Formula & Space group & Case & Method & Result \\
\hline
tetragonal Ni2PdPt & I4/mmm & - & PET-OMat-S (machine-learned potential) & C44 109.5 GPa; Poisson's ratio (Hill) 0.327; longitudinal sound speed in the polycrystalline material 4.752 km s⁻¹; transverse elastic wave velocity in the polycrystal 2.407 km s⁻¹; Debye temperature (elastic) 339.6 K \\
HfSSe & P-6m2 & at 1 GPa & optB88-vdW & volume 22.8 Å^3/atom \\
rhombohedral PbS2Zn & R-3m & - & PBE & formation energy -0.46 eV/atom \\
cubic AuCl6Na2Y & Fm-3m & under 4 GPa & PET-OMat-S (machine-learned potential) & volume 27.0 Å^3/atom \\